Compound, Space group, System, Theory, Remark, Result
Al(CH₃)₂* on Al/Co-terminated CoAl(110) precovered with 3.3 PF₃/nm², -, supercell area of 0.91 nm², rev-vdW-DF2, an adsorbed state may be short-lived, "d_min(Al–Co), adsorbate Al to surface Co 2.32 Å; shortest Al(adsorbate)–Al(surface) bond length 3.04 Å; maximum Al–C bond distance in the adsorbate 2.00 Å; maximum C–H bond distance in the adsorbate 1.13 Å"
bare monoclinic ZrO2(-111), -, "surface O atom (bonded to H and 2 Zr; 0.1 Å above the adsorbate-free surface's top heavy atom) beside reacted H2Se (split into HSe (on Zr) and H (on O)), coverage 0.75 per nm²", HSE06 ΔSCF on r2SCAN+rVV10 geometries, "its lab check passed, but had no case like this; other products may be lower", BE(O 1s) relative to E_vac of the surface prior to adsorption (single-line experimental calibration) 536.72 eV; ΔBE(O 1s) vs. the substrate peak 1.54 eV
amorphous In-Ga-O with In:Ga = 1:2, -, "O atom (neighbours Ga at 1.85 Å (which has 4 O), Ga at 1.87 Å (4 O), Ga at 2.01 Å (5 O); 1.96 Å from the defect) at an O vacancy with one H 3.4 Å away (charge +1; as H on metal; the missing O was bonded to 1 In and 3 Ga; the metals nearest to the vacant site are Ga at 1.8 Å, Ga at 2.0 Å, Ga at 2.2 Å, In at 2.7 Å and Ga at 3.3 Å)", DFT-r2SCAN, "not checked against measurements; a learned potential made the glass; without the cell's charged background, about 0.2 eV higher per unit of positive charge; with the core hole its sign may differ", "ΔEB(O 1s, initial state) with respect to the pristine-film O average 0.52 eV; initial-state O 1s core-level binding energy shift relative to the same atom in the defect-free structure 0.67 eV"
baddeleyite-type hafnia, -, "lutetium atom occupying a hafnium lattice site paired with a sulfur atom occupying an oxygen lattice site, lowest-energy structure taken separately for each charge", DD-r2SCAN, not checked against measurements, "charge-state +3 relaxation volume, Fermi level pinned to the valence band edge 9.4 Å^3; relaxation volume in charge state +3 with the Fermi level at the conduction band minimum 13.1 Å^3; rate of change of the formation energy with equibiaxial tensile strain in (001), charge +3, Fermi level at the top of the valence band -273 meV/%; formation energy change per unit tensile strain under [100] uniaxial stress, q = +3, EF at the valence band maximum -26 meV/%"
"Ge–Si bond scission in Ge(SiH₃)₂(OH)-SiH₃, a molecular model of SiGe, via acidic hydrolysis with H₃O⁺ in water", -, "reactants plus 3 explicit H2O, etchant conc. 1 M, direct non-adduct route", PBE0-D3(BJ)/SMD//B3LYP-D4, "this method missed its lab check; probably too high, as the hydronium must stay beside the bond; ωB97M-V's barriers for Ge and SiGe are far above those from measured etch rates", largest free energy barrier at 25 °C measured from the reactants or any preceding minimum 176.8 kJ/mol; log10 of the pseudo-first-order Eyring rate constant per bond in s⁻¹ at 25 °C and 1 mol/L etchant -18.2
"layered hexagonal AlN alloyed with Ca and Ge (16.7% and 16.7% of the cation sublattice, respectively), flat layers imposed", -, "zero stress, one Al₃₂Ca₈Ge₈N₄₈ special quasirandom structure (SQS)", r2SCAN+rVV10, -, effective coordination number around N 4.0; mean bond distance of N to its bonded neighbours 1.970 Å
aqueous cleavage of the Si-O bond of Si(OH)3-OAs(OH)2 (a cluster model of arsenic-doped oxide) by HF2⁻ with NH4⁺, -, associative route in 1 M pre-associated etchant with 3 extra explicit solvent waters, PBE0-D3(BJ)/SMD//B3LYP-D4, "this method missed its lab check; in ωB97M-V/SMD it lies below a neighboring minimum, so is no barrier from that side", ΔG‡ for Si-O bond cleavage via TS3 measured from the separated reactants at 25 °C 33.4 kJ/mol
bare Pd(111), -, "C atom (in C5MoO5; bonded to O and Mo) of reacted Mo(CO)6 (split into C5MoO5 (on Pd) and CO (on Pd)), coverage 0.95 per nm²", r2SCAN ΔSCF on r2SCAN+rVV10 geometries, not checked against measurements; other products may be lower, "initial-state part of the C 1s shift (relative to C bonded to O and Mo in gaseous hexacarbonylmolybdenum, after adding the adsorbate-free surface's work function) 0.14 eV"
the reaction Al(N(CH3)2)* → Al* + N(CH3)2* on Al/Rh-terminated RhAl(110) precovered with 4.0 Cl per nm², -, 1.01 nm² cell, optB88-vdW//rev-vdW-DF2, "this method puts whole depositions too far uphill; the layer rearranges into a higher form than its reference, and a lower one may exist; an adsorbed state may be short-lived", "reaction energy relative to isolated adsorbed species, without coadsorbate interactions 1.27 eV"
polar-oriented GaN with SiO₂ overlayers, -, Si atom (bonded to 3 O at 1.60 to 1.66 Å and 1 N at 1.78 Å; 2.4 Å from the defect's centre; 1.1 Å into the amorphous SiO2 from the interface at the N face (000-1) of GaN) at an O vacancy (charge +2; 1.3 Å into the amorphous SiO2 from the interface at the N face (000-1) of GaN) in a stack, PBEsol ΔSCF on HSE06 geometries, atoms' shifts narrowly missed their lab check; one small model of the interface; includes a wider rearrangement of the stack; the frozen core made Si's shifts 12% too large in test molecules, Si 2p binding energy shift with respect to the same atom without the defect 1.67 eV; initial-state Si 2p binding energy shift relative to the same atom in the defect-free structure 1.82 eV; final-state contribution to the Si 2p core-level shift relative to the same atom without the defect -0.15 eV
reaction 1/2 [RhCl(CO)2]2(g) + 1/2 H2O2(g) → Rh(s) + 2 CO(g) + 1/2 O2(g) + HCl(g), -, -, optB88-vdW//rev-vdW-DF2, "this method missed its lab check, putting depositions too far uphill", "electronic contribution to the reaction energy 2.38 eV; ΔrG at 200 °C, pi = 1 bar for every gas 0.51 eV; ΔrG at 300 °C, pi = 1 bar for every gas 0.17 eV; ΔrG at 400 °C, pi = 1 bar for every gas -0.16 eV"
pristine Ru(0001) slab, -, "band of the rock of CH2 bonded to C and Zn (one mode per cell) at the reacting site before the step ZnEt* → Zn* + Et* (earlier: ZnEt2 dissociates at its bond to Et), 1.0 nm² surface cell", r2SCAN+rVV10, such values missed their lab check in r2SCAN+rVV10, vibrational frequency in the harmonic approximation 599 1/cm; harmonic wavenumber after deuteration (H → D) 452 1/cm
OsSi, Pm-3m, "free-standing 1.25 nm thick (110) film, 6 atomic layers, 300 K, current along [001]", DFT-r2SCAN, not checked against measurements, G_ball/W (ΔEF = -0.2 eV) 10.9 G₀/nm; G_ball/W (ΔEF = -0.1 eV) 10.9 G₀/nm; G_ball/W (ΔEF = +0.1 eV) 10.4 G₀/nm; G_ball/W (ΔEF = +0.2 eV) 9.68 G₀/nm
aluminum nitride, -, "phosphorus atom occupying a nitrogen lattice site, charge state q = 0", HSE06 (partly with r2SCAN force constants) + T-matrix, not checked against measurements, "minimum resonant phonon-scattering frequency, sharp or broad, from the phase shifts δ(ω) 5.4 THz"
clean TiN(100) surface, -, "ordered monolayer of the sulfonic acid C10H5F17O3S (R-SO3H → RSO3* + ½ H2, R = 1H,1H,2H,2H-perfluorodecyl), Γ = 3.74 molecules nm⁻², 2/cell", rev-vdW-DF2, this kind of calculation missed its lab check; such tilts were far too large, mean tilt angle θ of the tails relative to the surface normal 19 °
amorphous oxide with a metal composition of In:Ga:Zn = 1:3:6, -, "O atom (of a hydroxyl; neighbours Zn at 1.98 Å (which has 4 O), Zn at 2.05 Å (4 O), Zn at 2.08 Å (4 O); H at 0.997 Å; 1.0 Å from the defect) at interstitial H (charge +1; as a hydroxyl; nearest metals Zn at 2.4 Å, Zn at 2.4 Å, Zn at 2.5 Å, Ga at 2.6 Å and Zn at 2.6 Å)", r2SCAN with a full core hole, such values missed their lab check; a learned potential made the glass, O K-edge absorption onset shift relative to the same atom without the defect 1.74 eV; shift in the center of gravity of the O K-edge absorption relative to the same atom without the defect 1.34 eV